DD-PBE0 on HSE06 geometries gives Cl on O's site next to a vacancy of O in monoclinic ZrO2 in P21/c (charge +2, spin 1/2, on the O site with 3 Zr at a mean 2.09 Å and the O site with 3 Zr at a mean 2.09 Å, about C1 symmetry, nucleus: Zr with 6 O at 2.05 to 2.27 Å, with the most spin) (remark: hardly checked against measurements for such a metal; much of the isotropic part may be the PAW potential's error; the isotropic part is numerically unsure by about 3 MHz; the orbital term is left out, and may be large; the isotropic part lacks core polarization) an isotropic ⁹¹Zr hyperfine coupling a of -26.0 MHz.
DD-PBE0 on HSE06 geometries gives Y_Zr-C_O in HfZrO4 in Pc (polar orthorhombic phase, Hf and Zr in alternate (001) planes, charge +2, spin 1/2, on the O site with 2 Hf and 2 Zr at a mean 2.19 Å, about C1 symmetry, nucleus: Zr with 6 O at 2.06 to 2.19 Å and 1 C at 2.34 Å, 2.34 Å from the atom with the most spin) (remark: the isotropic part is numerically unsure by about 3 MHz; the isotropic part lacks core polarization) an isotropic ⁹¹Zr hyperfine coupling a of 0.34 MHz.
PBEsol on HSE06 geometries gives Zr_Al-Mg_Al in AlN (charge +1, spin 1/2, about Cs symmetry, nucleus: Zr with 5 N at 2.03 to 2.91 Å, part of the defect, 5.03 Å from the atom with the most spin) (remark: the isotropic part is numerically unsure by about 3 MHz; rough, as it's sensitive to the k-mesh; the isotropic part lacks core polarization) an isotropic ⁹¹Zr hyperfine coupling a of -4.32 MHz.